First-principles data

1. hydroxylated α-Al2O3(0001) surface bearing 15.3 bridging OH per nm², reaction O-GaMe2* + H2O → O-GaMe(OH)* + CH4 (co-reactant's ligand exchange; following O-H* + GaMe3 → O-GaMe2* + CH4; the grafted Ga is bonded to one O and one OH of the surface), 1.37 nm² cell: rev-vdW-DF2//r²SCAN+rVV10 (remark: r2SCAN+rVV10 missed its lab check on barriers) activation barrier (from the adsorbed state) 1.10 eV, transition-state energy (relative to the separated reactants) 0.42 eV, reverse barrier (from the adsorbed products) 1.43 eV
2. amorphous Si3N4 with 4.3 NH2 and 4.3 NH per nm², etch step (*N)2SiF2 + HF(g) + NH3(g) → (*N)SiF3 + *NH + NH3(g) (HF breaking the Si-N back bond, with NH3 as the proton's relay; once the site has reacted with 1 HF), at the Si that starts bonded to F at 1.59, F at 1.60, N at 1.71 and N at 1.73 Å, whose 1.71 Å bond breaks, 1.16 nm² cell: r²SCAN+rVV10 (remark: this method missed its lab check on barriers; a lower path may exist; its edge-sharing tetrahedra may be unusually reactive; one patch of a glass that a learned potential made; one site of one small amorphous model; the surface is metastable, as it has a lower form) activation barrier (from the adsorbed state) 0.98 eV, transition-state energy (relative to the separated reactants) -0.37 eV, reverse barrier (from the adsorbed products) 0.91 eV
3. otherwise uncovered silicon (001) surface with 2×1 periodicity, reaction SnH3* → SnH2* + H* (decomposition of an adsorbed fragment; the group's H moves to a surface Si atom that is three or more bonds from its site, and its Sn atom bonds to a surface Si atom that is two bonds from its site) at the two atoms of one dimer (Si-SnH3 and Si-H), 2.36 nm² cell: HSE06-D3(BJ)//r²SCAN+rVV10 (remark: r2SCAN+rVV10 missed its lab check on barriers; a state with two lone dangling bonds may have a lower, spin-polarized form) activation barrier 0.18 eV, reverse barrier 1.26 eV
4. α-quartz SiO2(10-10) terminated by vicinal silanols at 7.6 per nm², reaction O-H* + InMe3 → O-InMe2* + CH4 (first ligand exchange), 1.31 nm² cell: RPBE//r²SCAN+rVV10 (remark: r2SCAN+rVV10 missed its lab check on barriers) activation barrier (from the adsorbed state) 0.42 eV, transition-state energy (relative to the separated reactants) 0.61 eV, reverse barrier (from the adsorbed products) 1.77 eV, overall barrier (largest rise from any state to a later one, desorption included) 0.61 eV
5. GeO2 in the amorphous state, reaction Ge-O + NH3 → Ge-NH2 + H-O of one molecule with one Ge-O bond, at one 1.77 Å bond picked as typical, with the attacked Ge bonded to 4 O, and the leaving O to 2 Ge at an angle of 113° to the bond: PBE0-D3(BJ) on r²SCAN+rVV10 geometries (remark: barely checked against measurements; a learned potential made the glass; other bonds change too; probably about 0.2 eV too low, to judge by coupled cluster on molecules; includes the molecule's move from another atom, where it may react more easily; the attacked bond doesn't fully break) activation barrier (from the molecule's lowest state beside the bond) 2.25 eV
6. InGaZnO4 (amorphous, OH coverage 6.9 nm⁻²), reaction OH* + MeOH → OMe* + H2O (surface group's replacement), 1.16 nm² cell: r²SCAN+rVV10 (remark: not checked against measurements; one patch of a glass that a learned potential made; the barrier may be largely the molecule's release from another site) activation barrier (from the adsorbed state) 0.64 eV, transition-state energy (relative to the separated reactants) -0.41 eV, reverse barrier (from the adsorbed products) 0.40 eV, overall barrier (largest rise from any state to a later one, desorption included) 1.08 eV
7. clean β-Ga2O3(010) surface, etch step *GaF + HF(g) → *GaF-F + H (on 1 O), where F is shared with Ga (HF splitting its H-F bond; once the site has reacted with 1 HF), 1.37 nm² cell: rev-vdW-DF2//r²SCAN+rVV10 (remark: not checked against measurements; a barrierless path may exist; a higher saddle may lie on the way; a lower path may exist; a surface atom is also pulled from its site; the molecule first splits at other atoms; the saddle covers only a later part of the step; the surface is metastable, as it has a lower form) activation barrier (from the start of the path) 0.58 eV, transition-state energy (relative to the separated reactants) -0.88 eV
8. hydroxylated ZnO (wurtzite) (0001), 5.6 bridging OH/nm^2, reaction OH* + MeOH → OMe* + H2O (surface group's replacement), 1.08 nm² cell: rev-vdW-DF2//r²SCAN+rVV10 (remark: not checked against measurements; a barrierless path may exist; the polar slab has an unscreened field; the product isn't quite the equation's; the saddle may be that of another motion) activation barrier (from the adsorbed state) 0.03 eV, transition-state energy (relative to the separated reactants) -0.86 eV, reverse barrier (from the adsorbed products) 0.31 eV, overall barrier (largest rise from any state to a later one, desorption included) 1.24 eV
9. H-terminated Ge(111) with one H per top-layer Ge atom, etch step (*Ge)GeF3 + F(g) → *Ge• + GeF4(g) (F• breaking the last Ge-Ge back bond; once the site has reacted with 2 HF), 1.25 nm² cell: r²SCAN+rVV10 (remark: this method missed its lab check on barriers; no saddle was found; semilocal DFT tends to lower or remove radicals' barriers) activation barrier (from the start of the path) 0.00 eV
10. hydroxylated monoclinic HfO2(001), with 7.6 bridging OH per nm², reaction O-H* + Ta(NMe2)5 → O-Ta(NMe2)4* + HNMe2 (first ligand exchange), 1.06 nm² cell: HSE06-D3(BJ)//r²SCAN+rVV10 (remark: r2SCAN+rVV10 missed its lab check on barriers; crowded by its periodic images) activation barrier (from the adsorbed state) 0.20 eV, transition-state energy (relative to the separated reactants) -1.19 eV, reverse barrier (from the adsorbed products) 0.17 eV
11. H-terminated 4H-SiC(0001) (one H per surface Si atom), etch step (*C)3Si• + SF6(g) → (*C)3SiF + SF5(g) (the dangling bond taking F from SF6), 0.98 nm² cell: HSE06-D3(BJ)//r²SCAN+rVV10 with a ωB97M-V cluster correction (remark: r2SCAN+rVV10 missed its lab check on barriers; on the hexagonally stacked one of this polytype's two terraces; semilocal DFT tends to lower or remove radicals' barriers) activation barrier (from the adsorbed state) 0.46 eV, transition-state energy (relative to the separated reactants) 0.32 eV, reverse barrier (from the adsorbed products) 2.96 eV, overall barrier (largest rise from any state to a later one, desorption included) 0.46 eV
12. hydrogenated amorphous silicon carbide (SiC:H) with 42% H (modelled as Si40C44H60), reaction Si-C + HBr → Si-Br + H-C of one molecule with one Si-C bond, at the bond with the lowest transition state found: rev-vdW-DF2 on r²SCAN+rVV10 geometries (remark: barely checked against measurements; the glass is a bond-switching model; probably about 0.2 eV too low, to judge by coupled cluster on molecules; counts from a state in which the molecule or bond has already parted; the molecule is no longer intact at the start) activation barrier (from the molecule's lowest state beside the bond) 0.49 eV
13. Nb2O5 in the amorphous state, reaction Nb-O + HF → Nb-F + H-O of one molecule with one Nb-O bond, at one 2 Å bond picked as typical, with the attacked Nb bonded to 6 O, and the leaving O to 2 Nb at an angle of 163° to the bond: r²SCAN+rVV10 (remark: barely checked against measurements; a learned potential made the glass; other bonds change too; probably about 0.2 eV too low, to judge by coupled cluster on molecules; the search is unsure in glasses with a metal; includes the molecule's move from another atom, where it may react more easily; the attacked bond doesn't fully break) activation barrier (from the molecule's lowest state beside the bond) 1.06 eV
14. HfSiO4 in the amorphous state, reaction Si-O + H2S → Si-SH + H-O of one molecule with one Si-O bond, at one 1.61 Å bond picked for a low transition state and for a low product, with the attacked Si bonded to 4 O, and the leaving O to 1 Si and 1 Hf at an angle of 137° to the bond: rev-vdW-DF2 on r²SCAN+rVV10 geometries (remark: barely checked against measurements; a learned potential made the glass; other bonds change too; probably about 0.2 eV too low, to judge by coupled cluster on molecules; the search is unsure in glasses with a metal; the highest of 2 saddles; includes the molecule's move from another atom, where it may react more easily; the attacked bond doesn't fully break; a higher saddle may lie on the way) activation barrier (from the molecule's lowest state beside the bond) 0.57 eV
15. GaAs(110) clean surface, reaction Sb(CH3)3(g) → Sb(CH3)2* + CH3* (dissociative adsorption; Sb(CH3)2 goes to the As atom and CH3 to the Ga atom) at two bonded surface atoms (bare Ga and bare As), 1.35 nm² cell: HSE06-D3(BJ)//r²SCAN+rVV10 (remark: r2SCAN+rVV10 missed its lab check on barriers; a higher saddle may lie on the way) activation barrier (from the adsorbed state) 1.95 eV, transition-state energy (relative to the separated reactants) 0.54 eV, reverse barrier 2.25 eV
16. hydroxylated m-ZrO2(-111) surface bearing 2.3 terminal and 2.3 bridging OH plus 2.3 H2O per nm², reaction O-H* + SiH(NMe2)3 → O-SiH(NMe2)2* + HNMe2 (first ligand exchange), 1.33 nm² cell: RPBE//r²SCAN+rVV10 (remark: r2SCAN+rVV10 missed its lab check on barriers) activation barrier (from the adsorbed state) 0.96 eV, transition-state energy (relative to the separated reactants) 1.58 eV, reverse barrier (from the adsorbed products) 1.47 eV, overall barrier (largest rise from any state to a later one, desorption included) 1.58 eV